Calculated properties

HSE06 with spin–orbit coupling gives p-type carriers in ZnGa₄As₄S (R3m, No. 160) a peak relaxation-time-normalized power factor at 300 K with S at least 100 μV K⁻¹ in absolute value of 2.4 ×10¹⁰ W/(m K² s), a peak relaxation-time-normalized power factor at 600 K with S at least 100 μV K⁻¹ in absolute value of 8.5 ×10¹⁰ W/(m K² s) and a peak relaxation-time-normalized power factor at 900 K with S at least 100 μV K⁻¹ in absolute value of 17 ×10¹⁰ W/(m K² s).
r2SCAN+rVV10 predicts that La₃AsS₆ (Cmc2₁, No. 36) has a total-energy difference E(nonpolar reference) − E(polar) of 168 meV/atom.
r²SCAN gives Sr₂Cu₂CoO₂S₂ (I4/mmm, No. 139) a mean vibrational wavenumber of the Sr sublattice of 132 cm-1, a mean vibrational wavenumber of the Cu sublattice of 87 cm-1, a mean vibrational wavenumber of the Co sublattice of 212 cm-1, a mean vibrational wavenumber of the O sublattice of 359 cm-1 and a mean vibrational wavenumber of the S sublattice of 216 cm-1.
r2SCAN+U and HSE06 predicts that FeSc(AsO4)2 (I-4m2) (remark: signs depend on the cell's orientation) has a piezoelectric coefficient e15 of 0.13 C/m2 and a piezoelectric coefficient e31 of 0.36 C/m2.
r²SCAN predicts that CaLaCuSe₂S (Cmcm, No. 63) has a minimum Cu–S interatomic distance of 2.42 Å, a minimum Cu–Se interatomic distance of 2.45 Å, a minimum Ca–S interatomic distance of 2.93 Å and a minimum La–S interatomic distance of 2.93 Å.
r²SCAN predicts that Th₆Mg₂₃ (Fm3̄m, No. 225) has a Th root mean square displacement (1D RMSD) at 298 K of 0.115 Å and a Mg root mean square displacement (1D RMSD) at 298 K of 0.113 Å.
r2SCAN+rVV10 predicts that TiSe5 (Cmcm) (at 300 K) has a 3rd-order/2nd-order force ratio in percent for thermal displacements with classical statistics of 18, a percentage share of four-phonon interactions in the scattering of heat-conducting phonons of 9 and a 100 × κ_C/(κ_P + κ_C) of 4.
r²SCAN predicts that Mg₂Si₅N₈ (Cc, No. 9) has a mean vibrational wavenumber of the Mg sublattice of 279 cm-1, a mean vibrational wavenumber of the Si sublattice of 541 cm-1 and a mean vibrational wavenumber of the N sublattice of 649 cm-1.
r²SCAN gives double perovskite Ca₂ScNbO₆ (absolute temperature 300 K) a median phonon mean free path for heat conduction of 26 nm, a median heat-carrier speed of 3.8 km s⁻¹ and a median phonon lifetime (heat-carrying modes) of 5.8 ps.
r²SCAN gives Zn₃Se₂S (Cc, No. 9) an elastic constant C46 of -11.6 GPa.
r2SCAN+rVV10 gives K₃PS₄ (Pnma, No. 62) (absolute temperature 300 K) a κ_L along a of 0.59 W m⁻¹ K⁻¹, a lattice thermal conductivity along the b axis of 0.72 W m⁻¹ K⁻¹ and a LTC along the c-axis of 0.51 W m⁻¹ K⁻¹.
r2SCAN and r2SCAN+rVV10 gives TeSe₂ (P2₁, No. 4) a highest linear electro-optical (Pockels) coefficient of 29.7 pm/V, a maximum electro-optic figure of merit n³r of 1252 pm/V and a highest n³r normalized by the relative permittivity in the field direction of 58.2 pm/V.